formula & space group & system & method & remark & result \\
\hline
decomposition step of surface-bound cyclic C(CH3)N(CH3)SiHN(CH3) to cyclic C(CH3)N(CH3)SiN(CH3) plus adsorbed H on Ni(111) & - & - & harmonic transition-state theory on r2SCAN+rVV10//rev-vdW-DF2 & the same calculation in rev-vdW-DF2 missed its lab check on barriers; the barrier may be far too high, as the top wasn't joined to the reactant; no saddle, as the path falls straight to the products & log10 k_fwd (s⁻¹) at 200 °C 9.2; log10 k_fwd (s⁻¹) at 300 °C 9.6; log10 k_fwd (s⁻¹) at 400 °C 10.0; lg(k_rev/s⁻¹) at 300 °C, site-normalised, unit coverages 5.8 \\
alpha-Al2O3 & #167 & F_O-Zr_Al pair, charge -1, spin 1/2, about C1 symmetry, nucleus: Al with 5 O at 1.81 to 2.06 Å, 2.67 Å from the atom with the most spin & hybrid DFT (HSE06) & - & e²qQ/h of ²⁷Al -9.81 MHz; quadrupole asymmetry parameter 0.46; Voronoi spin population of the atom 0.073 electrons; atomic s spin population ρ_s (PAW sphere) 0.012 electrons; p-projected spin magnetization within the atom's PAW sphere 0.019 electrons; atomic d spin population ρ_d (PAW sphere) 0.008 electrons \\
gaseous TeCl2 & - & name: tellurium dichloride & G0W0@ωB97X-D3(BJ)//ωB97X-D3(BJ) & not checked against measurements & IE of occupied level 2, numbered from the top with degenerate levels merged 12.0 eV; IE of occupied level 3, numbered from the top with degenerate levels merged 12.2 eV; IE of occupied level 4, numbered from the top with degenerate levels merged 13.0 eV; IE of occupied level 5, numbered from the top with degenerate levels merged 13.5 eV; IE of occupied level 6, numbered from the top with degenerate levels merged 14.3 eV; IE of occupied level 7, numbered from the top with degenerate levels merged 19.9 eV \\
an extra Rh atom in amorphous MgSiO3 & - & Fermi level at mid-gap & PBEsol on r2SCAN geometries & not checked against measurements; a learned potential made the glass; this method may prefer other sites & most stable charge state 1 e \\
amorphous oxide of Ga and Zn in the atomic ratio 1:1 & - & Zn atom (bonded to 4 O at 1.92 to 2.22 Å) (the higher in coupling of 2 such), defect-free, quenched sample 5 & DFT (r2SCAN) & such values missed their lab check; a learned potential made the glass & QCC C_Q for Zn-67 29.4 MHz; η (EFG) 0.28 \\
otherwise clean adatom-terminated Si(111)(2×2) & - & reaction F* + H* → HF(g) (recombinative desorption) at an adatom and the nearest rest atom (Si-F and Si-H), 1.54 nm² cell & rev-vdW-DF2//r2SCAN+rVV10 & r2SCAN+rVV10 missed its lab check on barriers & activation energy E_a 2.53 eV; reverse activation barrier measured from the adsorbed final state 0.23 eV; ΔE‡_overall, largest rise from any state to a subsequent one, desorption step included 2.67 eV \\
HfCp(NMe2)3 adsorbed on θ-TaN(0001), with a full layer of NH in the places of the next N & - & coverage 1.12 per nm², intact & vdW-DF2 & not checked against measurements; an idealized termination & adsorbate binding energy E_b (more negative = stronger binding) -0.83 eV \\
H-covered GaN(000-1) & - & reaction CH3(g) + H* → CH4(g) (abstraction by a radical) at a surface N atom, H on three top atoms in four, 1.05 nm² cell & transition-state theory on HSE06-D3(BJ)//r2SCAN+rVV10 & r2SCAN+rVV10 missed its lab check on barriers & lg(r/s⁻¹) per free surface site, gas → TS, 1 Torr, 700 °C 2.4; lg(r/s⁻¹) per free surface site, gas → TS, 1 Torr, 900 °C 2.7; lg(r/s⁻¹) per free surface site, gas → TS, 1 Torr, 1100 °C 3.0 \\
a-Ga2O3 & - & one N2 molecule & transition-state theory on r2SCAN on r2SCAN+rVV10 geometries & not checked against measurements; a learned potential made the glass; for the intact gas, which may also react with the glass; uncertain by an order of magnitude or more; a real film may be far more permeable; in some cells one of the path's saddles is unconfirmed, so the barrier may be too low, or a lower path may be missing, or the barrier is only a lower bound for its path & median log10 gas permeability over 5 cells (mol·m⁻¹·s⁻¹·Pa⁻¹, dilute limit, 25 °C) -91.8; median log10 gas permeability over 5 cells (mol·m⁻¹·s⁻¹·Pa⁻¹, dilute limit, 200 °C) -63.6; median log10 gas permeability over 5 cells (mol·m⁻¹·s⁻¹·Pa⁻¹, dilute limit, 400 °C) -49.3 \\
SiH3CH3* decomposition to SiH2CH3* + H* over Co/Si-terminated CoSi(100) with 13.7 atoms/nm² of predeposited silicon & - & 1.17 nm² cell & RPBE//rev-vdW-DF2 & not checked against measurements & ΔE of reaction with adsorbates at infinite separation -1.23 eV \\
β-Si3N4(10-10) slab with 4.5 NH2 and 4.5 NH surface sites per nm² & - & reaction N-H* + WF6 → N-WF5* + HF (first ligand exchange), 1.32 nm² cell & RPBE//r2SCAN+rVV10 & not checked against measurements; other bonds change too & ΔE_rxn (separated reactants → separated products) -0.06 eV; energy of reaction with all products still adsorbed, relative to the isolated reactants -0.31 eV; energy of desorption of the volatile reaction product 0.25 eV \\
aqueous-phase Si–O bond cleavage of Si(NH2)2(OH)–OSiH3 (silicon oxynitride cluster) by OH⁻ in the presence of N(CH3)4⁺ & - & 3 further explicit waters, etchant at 1 mol/L, its parts already together, associative path & ωB97M-V/C-PCM//B3LYP-D4 & this method missed its lab check & ΔG_RC relative to isolated reactants (T = 25 °C) -2.6 kJ mol⁻¹; Gibbs free energy of the first transition state (Si-O bond formation) relative to the separated reactants at 25 °C 40.8 kJ mol⁻¹; free energy ΔG of the reaction intermediate referenced to infinitely separated reactants (adduct, 25 °C) 6.9 kJ mol⁻¹; Gibbs free energy of TS2 (Si–O bond cleavage) relative to the separated reactants at 25 °C 36.5 kJ mol⁻¹; relative Gibbs energy of the post-reaction complex (25 °C, separated reactants as zero) -10.6 kJ mol⁻¹ \\
4H-SiC & - & Cl_C-F_i pair, 4H polytype, charge -1, spin 1/2, on the hexagonal site of C, about C1 symmetry, nucleus: Si with 3 C at 1.83 to 1.84 Å, 1 Cl at 2.53 Å and 2 Si at 2.64 Å, with the most spin & hybrid DFT (HSE06) & the isotropic part lacks core polarization & ²⁹Si principal hyperfine coupling constant (smallest in magnitude) -43.5 MHz; ²⁹Si A-tensor principal component of second-largest magnitude -43.6 MHz; ²⁹Si A-tensor eigenvalue of greatest magnitude -184 MHz \\
α-cristobalite SiO2(101) with 4.9 single silanols per nm² & - & gain peak (mostly the O-H stretch of hydrogen-bonded OH bonded to Si; the higher in wavenumber of 2 such) in the infrared difference spectrum (after less before, reacting groups only, field normal to the surface, 20 cm-1 line width) of the step Ge-O-H* + HfCl4 → Ge-O-HfCl3* + HCl (earlier: GeCl4 binds at O-H and loses Cl as HCl, then H2O replaces the grafted group's Cl with OH, releasing HCl (three times)), 1.6 nm² cell & r2SCAN+rVV10 & not checked against measurements; the product may have lower forms & gain in integrated IR intensity per cell, taken as that of one line of matching height 260 km/mol \\
Si-Si bond cleavage in SiH(NH2)2-SiH3 by HF in aqueous solution (Si-rich SiN_x cluster model) & - & 3 further explicit waters, etchant at 1 mol/L, associative path & PBE0-D3(BJ)/SMD//B3LYP-D4 & this method missed its lab check; in ωB97M-V/SMD it lies below a neighboring minimum, so is no barrier from that side & relative Gibbs energy of TS2 (2 H transfers, 25 °C, separated reactants = 0) 2.5 kJ mol⁻¹ \\
monoclinic HfO2 & - & F_O-In_Hf pair, in its lowest form at each charge & hybrid DFT (HSE06) & not checked against measurements & relaxation volume ΔV_rel of the +1 charge state, Fermi energy at the valence band edge 3.6 Å3; relaxation volume at charge +1, Fermi level at the bottom of the conduction band 3.7 Å3 \\